Calculated properties

We ran GGA-PBE on trigonal CdPbSSe (P3m1) and found that its electron effective mass m* is 0.24 m_e.

We ran GGA-PBEsol on tetragonal ordered HfGe<sub>0.5</sub>Si<sub>0.5</sub>O<sub>4</sub> (I-4m2) (on the lattice of Hf2SnSiO8) and found that its electron effective mass m* is 0.51 m_e.

When orthorhombic titanium orthosilicate (Cmmm) is calculated with GGA-PBE, the electron effective mass m* is 0.84 m_e.

We ran GGA-PBEsol on a sheet of HfZrSn2Se8 and found that its electron effective mass m* is 0.47 m_e.

When SnSi2Ge3 (Cc) (-1.5% biaxial strain in the (001) plane) is calculated with r²SCAN, the electron effective mass m* is 0.30 m_e.

When rhombohedral In<sub>2</sub>N<sub>8</sub>Sc<sub>5</sub>Y (R3m) is calculated with r²SCAN, the electron effective mass m* is 0.49 m_e.

When rhombohedral O<sub>14</sub>SnTi<sub>3</sub>Y<sub>4</sub> (R-3m) is calculated with GGA-PBEsol, the electron effective mass m* is 1.52 m_e.

We ran r²SCAN on InScAl2N4 (P-42m) and found that its electron effective mass m* is 0.28 m_e.

When CsNaNiF6 (F-43m) is calculated with GGA-PBE, the electron effective mass m* is 3.92 m_e.

When orthorhombic Al<sub>3</sub>B<sub>5</sub>N<sub>8</sub> (Pmm2) is calculated with GLLB-SC, the electron effective mass m* is 0.53 m_e.

We ran PBE+D3(BJ) on monoclinic HfPtS<sub>4</sub> (P2/m) and found that its electron effective mass m* is 0.44 m_e.

We ran revTPSS on tetragonal PbTiO3 (P4mm) (+1% biaxial strain in the (001) plane) (remark: doubtful: the result may have an error that comes from the set-up or the analysis) and found that its electron effective mass m* is 0.78 m_e.

We ran GGA-PBEsol on ScAl2B5P8 (Cm) and found that its electron effective mass m* is 0.34 m_e.

When orthorhombic MoO<sub>9</sub>W<sub>2</sub> (Cmmm) is calculated with r²SCAN (remark: doubtful), the electron effective mass m* is 0.25 m_e.

We ran LDA (VWN) on rhombohedral Br<sub>4</sub>PbSn (R-3m) and found that its electron effective mass m* is 0.40 m_e.

We ran GGA-PBE on monoclinic AlGaInN<sub>3</sub> (Cm) (-2.4% biaxial strain in the (010) plane) and found that its electron effective mass m* is 0.17 m_e.

When TiGe2S2O4 (P1) is calculated with r²SCAN (remark: doubtful), the electron effective mass m* is 5.11 m_e.

We ran PBEsol+U on trigonal CdMg<sub>3</sub>S<sub>3</sub>Se<sub>3</sub>Zn<sub>2</sub> (P31m) (+1.2% uniaxial strain along [0001]) and found that its electron effective mass m* is 0.16 m_e.

When rhombohedral GaLuO<sub>3</sub> (R3) is calculated with r²SCAN, the electron effective mass m* is 0.35 m_e.

When monoclinic Ni<sub>3</sub>Pd<sub>3</sub>Rb<sub>4</sub>S<sub>8</sub> (C2) (+2% biaxial strain in the (001) plane) is calculated with GGA-PBEsol (remark: doubtful), the electron effective mass m* is 1.05 m_e.

When rock salt lithium chloride (Fm-3m) (+2.4% biaxial strain in the (110) plane, other dimensions held) is calculated with rSCAN, the electron effective mass m* is 0.47 m_e.

We ran r²SCAN on La2ScAlO6 (P4/mmm) and found that its electron effective mass m* is 0.60 m_e.

When BaCaF2Cl2 (R-3m) (at 1 GPa) is calculated with GGA-PBE, the electron effective mass m* is 0.98 m_e.

We ran GGA-PBE on Sc6InN7 (Immm) (-1.5% uniaxial strain along [010]) and found that its electron effective mass m* is 0.27 m_e.

When hexagonal KO<sub>4</sub>ScSi (P6<sub>3</sub>) (on the lattice of KAlSiO4) is calculated with WC, the electron effective mass m* is 0.57 m_e.

We ran PBE+D3(BJ) on orthorhombic chromium trioxide (Ama2) (remark: doubtful) and found that its electron effective mass m* is 6.75 m_e.

When Sc2Ge2Te5 (P-3m1) (+1% uniaxial strain along [11-20]) is calculated with LDA (remark: doubtful), the electron effective mass m* is 0.45 m_e.

We ran GLLB-SC on Sn5ZnO6 (Pmm2) (-1% uniaxial strain along [010]) and found that its electron effective mass m* is 0.43 m_e.

When Ba3WO6 (R-3) (-0.8% biaxial strain in the (0001) plane) is calculated with GGA-PBEsol, the electron effective mass m* is 1.01 m_e.

When Li2SrGeS4 (I-42m) (-0.8% biaxial strain in the (001) plane) is calculated with GLLB-SC, the electron effective mass m* is 0.46 m_e.

We ran GLLB-SC on HfSi5N8 (F-43m) and found that its electron effective mass m* is 0.53 m_e.

When orthorhombic ordered Mg<sub>0.75</sub>Hg<sub>0.25</sub>F<sub>2</sub> (Pmmm) is calculated with GLLB-SC, the electron effective mass m* is 0.97 m_e.